crystal  symmetry  case  theory  result  experiment
Cu2CoNi  I-4m2, no. 119  -  DFT-PBEsol  density 9.366 g/cm3; mean nearest-neighbour distance 2.480 Å; unit cell dimension a 3.528 Å; lattice parameter c 6.972 Å; mean distance d_avg of the 12 nearest atoms from the Cu site 2.485 Å  -
rock-salt YbSe  Fm-3m  +3% biaxial strain in the (001) plane  DFT-PBEsol  density 8.159 g/cm3; mean nearest-neighbour distance 2.880 Å  -
Li5PS4Cl2  Amm2  -  DFT-PBEsol  density 2.029 g/cm3; mean nearest-neighbour distance 2.218 Å; unit cell dimension a 7.132 Å; lattice constant b 10.27 Å; lattice parameter c 5.917 Å; mean first-shell distance at the Li site 2.431 Å  -
β-titanium  -  -  DFT-PBEsol  density 4.814 g/cm3; mean nearest-neighbour distance 2.778 Å; unit cell dimension a 3.208 Å; minimum pair distance r_min around Ti sites 2.778 Å  density = 4.4 g/cm³ (β, bcc, high-temperature phase), a = 3.32 Å (bcc)
LiCo3C  Pm-3m, no. 221  -  DFT-PBE  density 6.334 g/cm3; mean nearest-neighbour distance 2.012 Å; unit cell dimension a 3.716 Å; mean distance d_avg of the 12 nearest atoms from the Li site 2.628 Å  -
NbZrTi2Si4  Pmmm  -  DFT-PBEsol  density 5.309 g/cm3; mean nearest-neighbour distance 2.593 Å; unit cell dimension a 3.629 Å; lattice constant b 4.460 Å; lattice parameter c 7.580 Å; mean distance d_avg of the 12 nearest atoms from the Nb site 2.848 Å  -
Li2PdSb  F-43m  -  DFT-PBEsol  density 6.449 g/cm3; mean nearest-neighbour distance 2.725 Å; unit cell dimension a 6.294 Å; mean distance d_avg of the 8 nearest atoms from the Sb site 2.725 Å  -
Ti2AgAl  P4/mmm, no. 123  -  DFT-PBE  density 5.758 g/cm3; mean nearest-neighbour distance 2.823 Å; unit cell dimension a 2.862 Å; lattice parameter c 8.119 Å; mean distance d_avg of the 8 nearest atoms from the Ag site 2.893 Å  -